First-principles data

AlH(CH$_3$)$_2$ adsorbate on the Al-terminated θ-CuAl$_2$(001) surface carrying 2.2 hfac nm⁻², 1.83 nm² cell, hfac: hexafluoroacetylacetonate / optB88-vdW//rev-vdW-DF2 (remark: the same calculation in rev-vdW-DF2 missed its lab check on clean surfaces; the layer rearranges into a lower form than its reference; the search may have missed a lower arrangement of the layer; the clean surface's cell may differ in width) / adsorption energy penalty vs. the clean surface (positive = weaker binding): 0.01 eV
AlH(CH$_3$)$_2$Cl* + RuCl(CO)$_3$* -> Al(CH$_3$)$_2$Cl* + RuHCl(CO)$_3$* on Al/Ru-terminated RuAl (110) / optB88-vdW//rev-vdW-DF2 (remark: this method puts whole depositions too far uphill) / energy of reaction with all species adsorbed separately: -0.02 eV
ZnO, Ir-on-Zn substitution, net spin 1 μB at charge +2 and 2 μB at charge +1 / DD-r²SCAN (remark: such values missed their lab check) / vertical photoluminescence energy for electron capture at charge +2: 0.42 eV / vertical defect-to-conduction-band transition energy, initial charge +1: 2.64 eV / vertical emission energy for radiative hole capture at charge state +1: 0.71 eV / E$_{abs}$ for hole photoemission to the valence band from q = +2 (vertical): 2.93 eV
AlSb, Mo-on-Al substitution, charge +1, 2 unpaired electrons, no free-carrier scattering, 1e20 defects/cm³ / PBEsol (partly with r²SCAN force constants) + T-matrix and Boltzmann transport (remark: the same calculation in r2SCAN missed its lab check on dopants that give free carriers; the defect's scattering is probably a little low; leaves out scattering by the defect's spin or reorientation) / average inverse relaxation time for phonon-defect scattering at 0.5 THz (force-constant change ΔK only): 0.089 ns⁻¹ / average inverse relaxation time for phonon-defect scattering at 1 THz (force-constant change ΔK only): 2.0 ns⁻¹ / average inverse relaxation time for phonon-defect scattering at 1.5 THz (force-constant change ΔK only): 25 ns⁻¹ / average inverse relaxation time for phonon-defect scattering at 2 THz (force-constant change ΔK only): 47 ns⁻¹ / average inverse relaxation time for phonon-defect scattering at 3 THz (force-constant change ΔK only): 16 ns⁻¹
hydroxylated monoclinic HfO$_2$(-111) surface (2.3 terminal OH/nm², 2.3 bridging OH/nm²), adsorbed product of the step O-H* + O-Zr(C5H5)(NMe2)2* → (O)2Zr(C5H5)(NMe2)* + HNMe2 (earlier: ZrCp(NMe2)3 binds at O-H and loses NMe2 as HNMe2), coverage 0.76 per nm² / r²SCAN on r²SCAN+rVV10 geometries (remark: the product may have lower forms) / ΔE$_{vac}$ relative to the adsorbate-free surface: -0.32 eV
bilayer of GaSe-type GaInS2 (S-In-Ga-S from the bottom) on SnSe2 in AbC AccA stacking, sites lettered from the bottom, anions in capitals, strained to a common lattice / HSE06 on r²SCAN+rVV10 geometries (remark: not checked against measurements) / calculated electronic band gap: 1.40 eV
amorphous In-Ga-Zn-O (In:Ga:Zn = 1:1:4), Zn atom (bonded to 4 O; 3.87 Å from the defect) at an O vacancy (charge +2; the missing O was bonded to 2 In and 2 Zn; nearest metals Zn at 2.2 Å, Zn at 2.2 Å, Ga at 2.7 Å, In at 2.8 Å and In at 2.9 Å) / HSE06 on r²SCAN geometries (remark: such values missed their lab check; a learned potential made the glass) / ⁶⁷Zn C_Q: 19.0 MHz
rutile SnO$_2$ [P4$_2$/mnm], Zn-Ga pair (Zn$_\text{Sn}$–Ga$_\text{Sn}$), charge -2, spin 1/2, about Cs symmetry, nucleus: Sn with 6 O at 2.05 to 2.09 Å, 3.63 Å from the atom with the most spin / r²SCAN on HSE06 geometries (remark: the isotropic part lacks core polarization) / isotropic ¹¹⁹Sn hyperfine coupling constant A$_{iso}$: 21.9 MHz / anisotropic ¹¹⁹Sn hyperfine coupling constant b (A∥ = a + 2b): -0.42 MHz
Al2SbAs [P-4m2], Gd on Al's site, an ordered alloy, with the pure elements as reservoirs / r²SCAN+rVV10 with HSE06 band edges (remark: the guest's 4f shell is frozen; not checked against measurements) / formation energy ΔE$_f$ with the Fermi level at the center of the bandgap: -0.34 eV / defect charge state q (E$_F$ at midgap): 0.00 e
the aqueous cleavage of the In-N bond of InCl2(H2O)-NHIn(OH)2(H2O) (a cluster model of InN) by acid hydrolysis with H3O⁺, 3 further explicit waters, etchant at 1 mol/L, hydrolysis / PBE0-D3(BJ)/SMD//B3LYP-D4 (remark: this method missed its lab check; the metal has fewer neighbors than in many solids, so may react far more easily than its film; the metal may hold too few waters; ωB97M-V's barriers on metals are below measured ones; forms with a further bridge, which can be much lower, were left out) / ΔG‡ at 25 °C (maximum rise in G from the reactants or any prior minimum): 65.5 kJ/mol / common logarithm of the transition-state theory (TST) rate per bond per second in 1 molar etchant at 25 °C: 1.3
reaction Ni(tmeda)(CH3)Cl* → Ni(tmeda)Cl* + CH3* on Ni(111), tmeda: tetramethylethylenediamine / RPBE//rev-vdW-DF2 (remark: this method puts whole depositions too far uphill) / energy of reaction with all species adsorbed separately: -0.95 eV
hexagonal TaSi$_2$ [P6$_2$22], Pd$_\text{i}$ migration / r2SCAN meta-GGA / local magnetic moment on Pd in the transition state: 0 μ_B / defect relaxation volume in the saddle-point configuration: 21.5 Å^3 / minimum Pd-Si distance at the transition state: 2.18 Å / minimum Pd-Ta distance at the transition state: 2.59 Å
one N$_2$ molecule on free-standing monolayer 1H-MoS$_2$ with two S vacancies on opposite faces, placed as close as they can be, at the transition state for passing through / HSE06-D3(BJ) on r²SCAN+rVV10 geometries (remark: the gas bonds to the opening on its way, and may stay there; the molecule can also react with the sheet) / calculated occupied–unoccupied gap at the Brillouin-zone centre (79-atom periodic sheet): 1.04 eV
rearranged form of bare β-Si3N4(0001), recoil ejection of Si from the surface, kick 50° from the outward normal at a random open azimuth to the Si atom, which has 3 Si-N bonds to the surface and lies 0.66 Å below the highest atom, 1.50 nm² cell at 0 K, one trajectory after a recoil of 22.33 eV, the departing fragment being the kicked atoms with any ligands that hung on them, less any that have broken away / r²SCAN molecular dynamics / out-of-plane kinetic energy of the departing fragment at 6.87 fs: 8.50 eV / out-of-plane kinetic energy of the departing fragment at 13.76 fs: 9.10 eV / out-of-plane kinetic energy of the departing fragment at 19.99 fs: 8.31 eV / out-of-plane kinetic energy of the departing fragment at 26.7 fs: 6.75 eV / out-of-plane kinetic energy of the departing fragment at 34.34 fs: 4.59 eV / out-of-plane kinetic energy of the departing fragment at 45.14 fs: 2.08 eV
the gas-phase silylation Ni(tmeda)Cl2 + SiH4 → Ni(tmeda)(SiH3)Cl + HCl, tmeda: tetramethylethylenediamine / ωB97X-D3(BJ) / ΔS$_r$(T = 298 K, P = 1 bar): -15.1 J/(mol K) / ΔZPE of reaction: 0.0 kJ/mol
cyclo-CH$_2$CHCHCHCHCHCHCH adsorption structure on Rh(100) / optB88-vdW//rev-vdW-DF2 (remark: the same calculation in rev-vdW-DF2 missed its lab check) / energy of formation from CH$_4$(g) and H$_2$(g): 5.82 eV